Task: estimate the PBEsol result for the (010) surface of monoclinic InAlSe$_2$ (Cc) (8.7 Å film).
Answer: specific surface energy 0.17 J/m²

Task: estimate the HSE06 result for the (110) surface of MgZr2Pt (P4mm) (9.4 Å film) (remark: doubtful: it includes the strain energy of another functional's geometry).
Answer: specific surface energy 1.58 J/m²

Task: estimate the HSE06 result for the (010) surface of monoclinic Bi$_2$InO$_4$F (C2/m) (3.4 Å film).
Answer: specific surface energy 0.44 J/m²

Q: What does r2SCAN give for the (001) surface of VO (P4/nmm) (4.5 Å film)?
A: The specific surface energy is 0.50 J/m².

Task: estimate the SevenNet-l3i5 (machine-learned potential) result for the (100) surface of orthorhombic RhAs (rhodium monoarsenide) (Pnma) (8.4 Å film).
Answer: specific surface energy 1.02 J/m²

Task: estimate the HSE06 result for the (11$\bar{2}$0) surface of rhombohedral Pb$_2$Cd$_2$SnSe$_5$ (R$\bar{3}$m) (4.2 Å film) (remark: doubtful: it includes the strain energy of another functional's geometry).
Answer: specific surface energy 0.12 J/m²

Task: estimate the r2SCAN+SOC result for the (110) surface of orthorhombic TaPt$_2$ (Immm) (11.4 Å film).
Answer: specific surface energy 1.90 J/m²

Task: estimate the r2SCAN+SOC result for the (100) surface of tetragonal GaAl$_2$P$_2$Sb (I$\bar{4}$m2) (8.0 Å film).
Answer: specific surface energy 0.75 J/m²

Task: estimate the PET-MAD-S 1.6 (machine-learned potential) result for the (100) surface of monoclinic AgCu$_9$ (C2/m) (16.2 Å film).
Answer: specific surface energy 1.84 J/m²

Q: What does PBEsol give for the (010) surface of monoclinic PdAgS$_4$ (P2/c) (3.9 Å film)?
A: The specific surface energy is 0.22 J/m².

Q: What does HSE06 give for the (100) surface of tetragonal Zr$_2$PtGa$_2$ (P4/mbm) (13.0 Å film) (remark: doubtful: it includes the strain energy of another functional's geometry)?
A: The specific surface energy is 2.07 J/m².

Q: What does HSE06 give for the (010) surface of orthorhombic LaIrZn (Pnma) (8.3 Å film) (remark: doubtful: it includes the strain energy of another functional's geometry)?
A: The specific surface energy is 1.11 J/m².

Task: estimate the r2SCAN result for the (110) surface of HfZr5In4 (P4/mmm) (6.6 Å film).
Answer: specific surface energy 1.47 J/m²

Task: estimate the SevenNet-l3i5 (machine-learned potential) result for the (110) surface of tetragonal Fe$_4$Ge (I4/m) (8.7 Å film).
Answer: specific surface energy 2.13 J/m²

Task: estimate the HSE12s result for the (001) surface of monoclinic NbPt$_2$Pd$_6$ (C2/m) (11.8 Å film) (remark: doubtful: it includes the strain energy of another functional's geometry).
Answer: specific surface energy 1.42 J/m²

Q: What does HSE06 give for the (110) surface of tetragonal VW$_2$Cr$_3$ (P4/mmm) (6.3 Å film) (remark: doubtful: it includes the strain energy of another functional's geometry)?
A: The specific surface energy is 3.82 J/m².

Task: estimate the HSE06 result for the (001) surface of monoclinic AuSn$_4$Sb (C2/c) (5.9 Å film) (remark: doubtful: it includes the strain energy of another functional's geometry).
Answer: specific surface energy 0.21 J/m²

Task: estimate the PBEsol result for the (110) surface of tetragonal Ti$_2$ZnAl (P4/mmm) (3.9 Å film).
Answer: specific surface energy 1.87 J/m²

Q: What does r2SCAN give for the (001) surface of monoclinic NaSO$_2$ (P2/c) (5.8 Å film) (remark: doubtful: it includes the strain energy of another functional's geometry)?
A: The specific surface energy is 0.21 J/m².

Task: estimate the MS1 result for the (11$\bar{2}$0) surface of trigonal MgZn$_3$S$_3$Se (P3m1) (3.9 Å film) (remark: doubtful: it includes the strain energy of another functional's geometry).
Answer: specific surface energy 0.35 J/m²

Task: estimate the r2SCAN result for the (101) surface of Hf5TiRh4 (P4/mmm) (9.6 Å film).
Answer: specific surface energy 2.38 J/m²

Task: estimate the SevenNet-0 (machine-learned potential) result for the (10$\bar{1}$0) surface of hexagonal Sc$_3$NiGa$_3$Ge$_2$ (P$\bar{6}$2m) (17.2 Å film).
Answer: specific surface energy 0.98 J/m²

Task: estimate the PBEsol result for the (100) surface of tetragonal TiNiGe$_2$ (P4/nmm) (7.4 Å film).
Answer: specific surface energy 1.82 J/m²

Task: estimate the r2SCAN result for the (100) surface of orthorhombic ZrCuGa (Pnma) (6.5 Å film).
Answer: specific surface energy 2.12 J/m²

Task: estimate the PET-OMat-S+D3(BJ) (machine-learned potential) result for the (100) surface of orthorhombic PtGeS (Pca2$_1$) (11.7 Å film).
Answer: specific surface energy 1.50 J/m²

Task: estimate the r2SCAN result for the (110) surface of FeZn2 (I4/mmm) (9.1 Å film).
Answer: specific surface energy 1.56 J/m²

Q: What does r2SCAN give for the (10$\bar{1}$0) surface of trigonal Mn$_2$AlO$_6$ (P$\bar{3}$1m) (8.1 Å film)?
A: The specific surface energy is 2.07 J/m².

Task: estimate the PET-OMat-S (machine-learned potential) result for the (10$\bar{1}$0) surface of hexagonal Hf$_6$Si$_2$P (P$\bar{6}$2m) (6.2 Å film).
Answer: specific surface energy 2.01 J/m²

Q: What does HSE06 give for the (100) surface of monoclinic Zr$_4$Zn$_2$S (C2/m) (13.3 Å film) (remark: doubtful: it includes the strain energy of another functional's geometry)?
A: The specific surface energy is 1.92 J/m².

Task: estimate the PBEsol result for the (10-10) surface of Zr2Ni4InGa (P-3m1) (7.2 Å film).
Answer: specific surface energy 2.31 J/m²

Q: What does HISS give for the (11$\bar{2}$0) surface of rhombohedral B$_4$P$_2$AsSb (R3m) (5.1 Å film) (remark: doubtful: it includes the strain energy of another functional's geometry)?
A: The specific surface energy is 1.65 J/m².

Task: estimate the WC result for the (11$\bar{2}$0) surface of trigonal InGeGaTe$_3$ (P3m1) (4.2 Å film) (remark: doubtful: it includes the strain energy of another functional's geometry).
Answer: specific surface energy 0.24 J/m²